Calculated properties

Formula & Space group & Case & Method & Remark & Result \\
\hline
Hf2ZrTiO8 & C2/m & -2.25% biaxial strain in the (001) plane & r²SCAN0 & - & calculated E_gap 5.21 eV \\
W₃MoS₆Se₂ & Imm2 & +1% biaxial strain in the (010) plane & DFT (LDA) & doubtful & average electron effective mass 0.56 m_e \\
Al₄Se₃S & Pm & - & PBE+D3(BJ) & doubtful & orientationally averaged electronic relative permittivity εr,∞ 6.607; static refractive index n(0) averaged over directions 2.570 \\
Cu₂InScO₄ & P3̄m1 & - & MS2 & - & calculated E_gap 0.54 eV \\
GeSi₂ & I4̄m2 & -2% uniaxial strain along [001] & Tersoff (force field) & without LO-TO splitting & ω_max(Γ) 520 cm^-1 \\
CrPdOSe & Pm & - & DFT-r2SCAN & - & density of states N(E) averaged over approximately EF ± 0.4 eV 0.490 states/eV per atom; largest local magnetic moment (spin contribution) 2.725 μB \\
TiTa₃Co₈ & P4̄m2 & -2% biaxial strain in the (001) plane & DFT-PBEsol & - & unit-cell edge length a 4.584 angstrom; c lattice constant 6.740 angstrom; mass per unit volume 12.45 g/cm³; average nearest-neighbour interatomic distance 2.422 angstrom; shortest Ti–neighbor distance in the first coordination shell 2.695 angstrom; distance from titanium to the furthest atom in its first coordination sphere 2.822 angstrom \\
SrAl₂ZrO₆ & P4/mmm & at 9 GPa & rigid-ion Morse (force field) & - & volume 9.8 Å³ per atom \\